{"compound": "reaction AlH(CH3)2* → Al(CH3)2* + H* on Al-terminated γ-TiAl(110) precovered with 8.8 Cl per nm²", "system": "slab cell with a surface area of 1.37 nm²", "method": "optB88-vdW//rev-vdW-DF2", "remark": "the same calculation in rev-vdW-DF2 missed its lab check on clean surfaces' barriers; the layer has a lower arrangement that the search missed; the surface itself rearranges; counts from the reactant's rearranged layer; the top may be too high, as its layer is in a higher form than the reactant's; the search may have missed a lower arrangement of the layer; may include a further rebuilding of the surface; the layer is metastable; any barrier to entering the layer is left out", "E_TS − E(gas-phase reactant) [eV]": -0.96}
{"compound": "the reaction Ir(MeCp)(cod)* → Ir(cyclo[CCH2CH2CHCHCH2CH2CH])(MeCp)* + H* on Ir(111) precovered with 5.0 O per nm²", "system": "1.61 nm² cell, cod: 1,5-cyclooctadiene", "method": "rev-vdW-DF2", "remark": "this method missed its lab check on clean surfaces' barriers; any barrier to entering the layer is left out", "E_TS − E(gas-phase reactant) [eV]": -0.57}
{"compound": "Mo(C₆H₆)₂* → Mo(C₆H₆)* + C₆H₆* on tetragonal MoSi₂(112) (Si-terminated) with 6.1 Cl/nm² preadsorbed", "system": "slab cell with a surface area of 1.65 nm²", "method": "RPBE//rev-vdW-DF2", "remark": "the barrier may be too high, as the path starts above the reactants' lowest state; the surface itself rearranges; the layer rearranges into a higher form than its reference, and a lower one may exist; the search may have missed a lower arrangement of the layer; may include a further rebuilding of the surface; only an estimate, as no saddle converged", "E_TS − E(gas-phase reactant) [eV]": 3.45}
{"compound": "HCOOH* → COOH* + H* on Cp-precovered Mo(321) (2.4 Cp/nm²)", "system": "slab cell with a surface area of 1.67 nm²", "method": "rev-vdW-DF2", "remark": "this method missed its lab check on clean surfaces' barriers; the layer has a lower arrangement that the search missed; the barrier may be far too high, as the path may not begin at the reactant's lowest pose; any barrier to entering the layer is left out", "E_TS − E(gas-phase reactant) [eV]": -0.99}